Simulation summary

crystal & space group & case & theory & remark & result & expt. \\
\hline
Cs4Pb5 & P21 & - & r2SCAN & - & density 5.78 g/cm³; cohesive energy 2.21 eV/atom & - \\
K2P2S6 & Immm, no. 71 & gap: HSE06, wavelength: 589, thickness: 500 & r2SCAN+rVV10 with independent particles and HSE06's gap, at 589 nm & - & refractive index at 589 nm, if that lies below the direct gap 2.21; birefringence at 589 nm, if that lies below the direct gap 0.259 & - \\
barium thallium nitride (Ba4TlN2) & R-3m, no. 166 & - & rev-vdW-DF2 & - & depth of a free layer's highest filled level below the vacuum's 2.99 eV; step in the vacuum level across a free layer 0.00 eV; calculated excess of a free layer's band gap over the crystal's 0.00 eV; net moment of a free layer 0 μB per nm²; exfoliation energy 36.6 meV/Å² & - \\
LuThFe4P4 & P4/mmm & - & r2SCAN & - & energy of formation -0.86 eV/atom & - \\
GdPdSn & Pnma & - & PBE & - & energy of formation -0.91 eV/atom & - \\
Si8SbAs & R3m, no. 160 & - & HSE06 & - & calculated least direct gap 1.32 eV & - \\
MnCrRh2O6 & P1 & - & r2SCAN+U & - & energy of formation -1.57 eV/atom & - \\
Rb2TeI4Cl2 & I4/mmm, no. 139 & - & r2SCAN & - & energy of formation -1.07 eV/atom & - \\
FeSi & I-4m2 & - & r2SCAN & - & net moment 0.00 μB/atom & FeSi (phase not stated): saturation moment per atom = 0.1 μB (5 K, disordered alloy, per Fe atom, magnetisation measurements) \\
rubidium silver niobium sulfide (RbAg2NbS4) & C2, no. 5 & - & r2SCAN+rVV10 & - & volume 27.6 Å³/atom & - \\
Hf7O8N4 & P1, no. 1 & gap: HSE06, wavelength: 589, thickness: 500 & r2SCAN+rVV10 & - & calculated Kane energy of the transition across the least direct gap 0.04 eV & - \\
Li-Sn compound Li11Sn4 & Pm-3m, no. 221 & - & r2SCAN & - & energy of formation -0.35 eV/atom & - \\
MgS & F-43m & - & HSE06 & - & calculated least direct gap 4.57 eV & - \\
TiTeI & P2_1/m, no. 11 & - & r2SCAN+rVV10 & the magnetic order is undecided & net moment 0.33 μB/atom & - \\
silver strontium scandium telluride (AgSrScTe3) & Cmcm, no. 63 & - & r2SCAN+rVV10 & - & volume 28.8 Å³/atom & - \\
OsSbAs & Pmn2_1, no. 31 & - & r2SCAN & - & volume 19.3 Å³/atom & - \\